formula & system & theory & shortest Mg-W distance [Å] & Bader charge of the Mg solute [e] & expansion normal to the boundary, relative to the clean one [Å] \\
\hline
Mg impurity at the bcc W Σ5 (310)[001] symmetric tilt GB & substitutional at W site, 3.15 solute atoms/nm² & r2SCAN & 2.61 & 1.56 & 0.03 \\